Q: What does r2SCAN+DMFT at 600 K with a fixed double counting give for cubic Mn4C (Pm-3m)?
A: The resistivity's change with a tenth of the assumed scattering rate is 1 %, the paramagnet's power factor at 600 K by DMFT is 0.0 μW/(cm K²) and the paramagnet's electronic thermal conductivity at 600 K by DMFT is 7.1 W/(m K).

Task: estimate the PBEsol+DMFT at 600 K with a fixed double counting result for Ca2HoBiMn4O12 (Pm) (double counting: fixed, bands: pbesol, kelvin: 600).
Answer: resistivity's change with a tenth of the assumed scattering rate 8 %, paramagnet's power factor at 600 K by DMFT 0.5 μW/(cm K²) and paramagnet's electronic thermal conductivity at 600 K by DMFT 2.7 W/(m K)

Q: What does r2SCAN+DMFT at 600 K give for orthorhombic SnIrO4 (Cmmm)?
A: The resistivity's change with a tenth of the assumed scattering rate is 30 % and the paramagnet's electronic thermal conductivity at 600 K by DMFT is 0.7 W/(m K).

Task: estimate the r2SCAN+DMFT at 600 K with a fixed double counting result for hexagonal Ho2Co12Si7 (P-6).
Answer: resistivity's change with a tenth of the assumed scattering rate 64 %

Task: estimate the r2SCAN+DMFT at 600 K with a fixed double counting result for rhombohedral Ti5VFe4 (R-3m) (double counting: fixed, bands: r2scan, kelvin: 600).
Answer: resistivity's change with a tenth of the assumed scattering rate 55 %

Task: estimate the r2SCAN+DMFT at 600 K with a fixed double counting result for orthorhombic Mn5Ga (Cmmm).
Answer: resistivity's change with a tenth of the assumed scattering rate 1 %, paramagnet's power factor at 600 K by DMFT 0.0 μW/(cm K²) and paramagnet's electronic thermal conductivity at 600 K by DMFT 8.7 W/(m K)

Task: estimate the r2SCAN+DMFT at 300 K with a fixed double counting result for rhombohedral Co4GaGe3 (R3) (double counting: fixed, bands: r2scan, kelvin: 300).
Answer: resistivity's change with a tenth of the assumed scattering rate 65 %

Task: estimate the r2SCAN+DMFT at 600 K with a fixed double counting result for Mn4Co3 (I4/mmm) (double counting: fixed, bands: r2scan, kelvin: 600).
Answer: resistivity's change with a tenth of the assumed scattering rate 3 %, paramagnet's power factor at 600 K by DMFT 0.4 μW/(cm K²) and paramagnet's electronic thermal conductivity at 600 K by DMFT 13.0 W/(m K)